We ran r²SCAN on NaGe$_3$P$_3$ in Pmc2$_1$ and found that its modulus of rigidity is 20 GPa and its Young's modulus of elasticity is 50 GPa.